Simulation summary

crystal & space group & functional & result & measured \\
\hline
BaSb2AlGaO7 & R3 & HSE & density ρ 4.587 g cm⁻³; nearest-neighbor distance averaged over all atoms 1.896 Å; a 5.494 Å; unit-cell edge length c 24.50 Å; Al–neighbour distance averaged over the 4 closest atoms 1.756 Å; Ga–neighbour distance averaged over the 4 closest atoms 1.835 Å & - \\
monoclinic LaLu$_{3}$Co$_{2}$Sn$_{5}$ & Cm, #8 & r²SCAN & density ρ 9.010 g cm⁻³; nearest-neighbor distance averaged over all atoms 2.723 Å; a 13.45 Å; cell length b 4.424 Å; unit-cell edge length c 10.51 Å; β angle of the conventional unit cell 125.8 degrees & - \\
monoclinic Cu$_{4}$Ag$_{4}$Al & Cm, #8 & r²SCAN & density ρ 9.099 g cm⁻³; nearest-neighbor distance averaged over all atoms 2.646 Å; a 11.76 Å; cell length b 3.757 Å; unit-cell edge length c 8.289 Å; β angle of the conventional unit cell 134.7 degrees & - \\
orthorhombic K$_{4}$Ag$_{2}$Au$_{2}$SeS$_{3}$ & Imm2, #44 & r²SCAN & density ρ 5.109 g cm⁻³; nearest-neighbor distance averaged over all atoms 2.779 Å; a 4.397 Å; cell length b 18.46 Å; unit-cell edge length c 7.540 Å; S–neighbour distance averaged over the 3 closest atoms 2.499 Å & - \\
monoclinic CdMgHg$_{2}$S$_{3}$Se & Pm, #6 & r²SCAN & density ρ 5.717 g cm⁻³; nearest-neighbor distance averaged over all atoms 2.524 Å; a 7.208 Å; cell length b 4.192 Å; unit-cell edge length c 7.271 Å; β angle of the conventional unit cell 109.5 degrees & - \\
orthorhombic NiPd$_{4}$Ag$_{3}$ & Fmmm, #69 & GGA-PBEsol & density ρ 11.33 g cm⁻³; nearest-neighbor distance averaged over all atoms 2.695 Å; a 5.498 Å; cell length b 7.825 Å; unit-cell edge length c 11.01 Å; Pd–neighbour distance averaged over the 12 closest atoms 2.756 Å & - \\
rhombohedral Ir$_{4}$Bi$_{3}$SbSe$_{4}$ & R3, #146 & HSE & density ρ 12.31 g cm⁻³; nearest-neighbor distance averaged over all atoms 2.579 Å; a 8.848 Å; unit-cell edge length c 10.94 Å; Bi–neighbour distance averaged over the 4 closest atoms 2.688 Å; Sb–neighbour distance averaged over the 4 closest atoms 2.625 Å & - \\
zircon-type YAsO$_{4}$ & - & GGA-PBEsol & density ρ 4.815 g cm⁻³; nearest-neighbor distance averaged over all atoms 1.805 Å; a 7.064 Å; unit-cell edge length c 6.298 Å; As–neighbour distance averaged over the 4 closest atoms 1.709 Å & density 4.866 g/cm³ (chernovite, single crystal, calculated from X-ray cell), a = 7.039, c = 6.272 Å (chernovite, single crystal) \\
monoclinic MgSnGeO$_{3}$ & Cm, #8 & r²SCAN & density ρ 4.610 g cm⁻³; nearest-neighbor distance averaged over all atoms 2.033 Å; a 9.564 Å; cell length b 5.290 Å; unit-cell edge length c 8.084 Å; β angle of the conventional unit cell 111.8 degrees & - \\
monoclinic TaWB$_{2}$ & Pm, #6 & r²SCAN & density ρ 14.87 g cm⁻³; nearest-neighbor distance averaged over all atoms 2.118 Å; W–neighbour distance averaged over the 7 closest atoms 2.388 Å; Ta–neighbour distance averaged over the 7 closest atoms 2.394 Å & - \\
CaMgAg3AuIn2 & Cm & GGA-PBEsol & density ρ 8.643 g cm⁻³; nearest-neighbor distance averaged over all atoms 2.848 Å; Au–neighbour distance averaged over the 11 closest atoms 3.030 Å; Ag–neighbour distance averaged over the 11 closest atoms 3.047 Å & - \\
Cu4Co2SiGeO10 & Cm & r²SCAN & density ρ 5.084 g cm⁻³; nearest-neighbor distance averaged over all atoms 1.797 Å; a 9.677 Å; cell length b 6.020 Å; unit-cell edge length c 8.041 Å; β angle of the conventional unit cell 118.1 degrees & - \\
triclinic Zr$_{2}$Mo$_{3}$WO$_{16}$ & P1, #1 & r²SCAN & density ρ 5.258 g cm⁻³; nearest-neighbor distance averaged over all atoms 1.834 Å; a 6.991 Å; cell length b 6.997 Å; unit-cell edge length c 7.490 Å; Mo–neighbour distance averaged over the 5 closest atoms 1.877 Å & - \\
orthorhombic Sc$_{2}$AlP$_{3}$ & C222, #21 & HSE & density ρ 2.405 g cm⁻³; nearest-neighbor distance averaged over all atoms 2.449 Å; a 5.756 Å; cell length b 17.17 Å; unit-cell edge length c 5.863 Å; Sc–neighbour distance averaged over the 4 closest atoms 2.561 Å & - \\
monoclinic InCuHfS$_{3}$ & P2$_{1}$/m, #11 & r²SCAN & density ρ 5.726 g cm⁻³; nearest-neighbor distance averaged over all atoms 2.524 Å; a 8.506 Å; cell length b 3.694 Å; unit-cell edge length c 8.949 Å; β angle of the conventional unit cell 110.8 degrees & - \\
orthorhombic SiTe$_{2}$ & Ibam, #72 & r²SCAN+D3(BJ) & density ρ 4.519 g cm⁻³; nearest-neighbor distance averaged over all atoms 2.523 Å; a 6.775 Å; cell length b 9.548 Å; unit-cell edge length c 6.436 Å; Te–neighbour distance averaged over the 2 closest atoms 2.523 Å & SiTe2 (phase not stated): density 4.39 g/cm³ \\